crystal & space group & method & result \\
\hline
Na$_2$CaOsH$_6$ & R$\bar{3}$ & r²SCAN & maximum zone-center phonon frequency without the nonanalytic correction 2112 cm-1 \\
B2 TbTl & - & r²SCAN & ΔE$_f$ -0.47 eV atom⁻¹ \\